When an ordered monolayer of the carboxylic acid C12H25NO2 (R-COOH → RCOO* + H*, R = 11-aminoundecyl, H* on a surface anion) on adsorbate-free anatase TiO2(101) (coverage 2.58 molecules nm⁻², 1 per surface cell) is calculated with rev-vdW-DF2 (remark: this kind of calculation missed its lab check; such changes were mostly too negative), the work function shift ΔΦ on coating (vacuum-level step, excluding band bending) is -1.32 eV. We ran rev-vdW-DF2 on an ordered monolayer of the thiol C6H5F9S (R-SH → RS* + ½ H2, R = 1H,1H,2H,2H-perfluorohexyl) on unfunctionalized NiAl(110) (coverage 3.46 molecules nm⁻², 2 per surface cell) (remark: this kind of calculation missed its lab check; such changes were mostly too negative) and found that its coating-induced work function change is 0.08 eV. We ran BEEF-vdW on rev-vdW-DF2 geometries on an ordered monolayer of the thiol C8H18S (R-SH → RS* + ½ H2, R = octyl) on pristine Ni(111) (coverage 4.81 molecules nm⁻², 1 per surface cell) (remark: this kind of calculation missed its lab check; such changes were mostly too negative) and found that its coating-induced work function change is -1.85 eV. We ran rev-vdW-DF2 on an ordered monolayer of the carboxylic acid C12H25NO2 (R-COOH → RCOO* + H*, R = 11-aminoundecyl, H* on a surface anion) on bare (0001)-oriented α-Al2O3 substrate (coverage 5.11 molecules nm⁻², 1 per surface cell) (remark: this kind of calculation missed its lab check; such changes were mostly too negative) and found that its work function shift ΔΦ on coating (vacuum-level step, excluding band bending) is -0.54 eV. When an ordered monolayer of the amine C8H19N (R-NH2 → RNH2*, R = octyl) on bare θ-TaN(0001), ending in Ta (coverage 3.84 molecules nm⁻², 2 per surface cell) is calculated with optB88-vdW on rev-vdW-DF2 geometries (remark: this kind of calculation missed its lab check; such changes were mostly too negative; noisy by about 0.05 eV), the coating-induced work function change is -2.56 eV. When an ordered monolayer of the alcohol C8H18O (R-OH → RO* + ½ H2, R = octyl) on unfunctionalized RuAl(110) (coverage 5.32 molecules nm⁻², 2 per surface cell) is calculated with BEEF-vdW on rev-vdW-DF2 geometries (remark: this kind of calculation missed its lab check; r2SCAN+rVV10's magnetism here may be an artefact; such changes were mostly too negative), the coating-induced work function change is -2.10 eV. We ran BEEF-vdW on rev-vdW-DF2 geometries on an ordered monolayer of the carboxylic acid C8H8O2 (R-COOH → RCOO* + H*, R = benzyl, H* on a surface anion) on rutile SnO2, clean (110) surface (coverage 3.11 molecules nm⁻², 2 per surface cell) (remark: this kind of calculation missed its lab check; sensitive to the slab's thickness; such changes were mostly too negative) and found that its work function shift ΔΦ on coating (vacuum-level step, excluding band bending) is -1.51 eV. When an ordered monolayer of the thiol C10H5F17S (R-SH → RS* + H*, R = 1H,1H,2H,2H-perfluorodecyl, H* on a surface anion) on clean (001) surface of monoclinic ZrO2 (coverage 2.48 molecules nm⁻², 2 per surface cell) is calculated with optB88-vdW on rev-vdW-DF2 geometries (remark: this kind of calculation missed its lab check; such changes were mostly too negative; the surface may rebuild to a lower form; includes a rearrangement of the surface), the work function shift ΔΦ on coating (vacuum-level step, excluding band bending) is 0.37 eV.